Calculated properties

RbLa3Hf4Sb2Te2O24 in No. 1; DFT-r2SCAN; G-modulus 77 GPa; tensile modulus 197 GPa
Cd3AsCl3 in No. 6; r2SCAN+rVV10; G-modulus 7 GPa; tensile modulus 20 GPa
Au4Ge3P5 in P1; DFT-r2SCAN; G-modulus 42 GPa; tensile modulus 109 GPa
Ag2MoO4 in No. 227; r2SCAN+U+rVV10; G-modulus 13 GPa; tensile modulus 38 GPa
Li3Cd4SbTe8 in No. 81; r2SCAN+rVV10; G-modulus 10 GPa; tensile modulus 26 GPa
Y4Rh3Pt9 in No. 166; DFT-r2SCAN; G-modulus 68 GPa; tensile modulus 182 GPa
Bi3Ir3O11 in Pn-3; DFT-r2SCAN; G-modulus 60 GPa; tensile modulus 159 GPa
CaMg3Pt2Ga2 in No. 156; DFT-r2SCAN; G-modulus 38.9 GPa; tensile modulus 97.7 GPa
Hf3HgC2 in No. 194; DFT-r2SCAN; G-modulus 105 GPa; tensile modulus 260 GPa
SrMg2Rh2 in I4/mmm; DFT-r2SCAN; G-modulus 30 GPa; tensile modulus 78 GPa
Co16Ni13 in No. 217; DFT-r2SCAN; G-modulus 62 GPa; tensile modulus 171 GPa
Ru3Zn in No. 12; DFT-r2SCAN; G-modulus 125 GPa; tensile modulus 319 GPa
RhTe in P63/mmc; DFT-r2SCAN; G-modulus 39 GPa; tensile modulus 106 GPa
CdInCl3 in No. 62; r2SCAN+rVV10; G-modulus 11 GPa; tensile modulus 29 GPa
LiWO3 in R3c; DFT-r2SCAN; G-modulus 102 GPa; tensile modulus 247 GPa
Ca4MgTeSe4 in No. 87; r2SCAN+rVV10; G-modulus 35 GPa; tensile modulus 86 GPa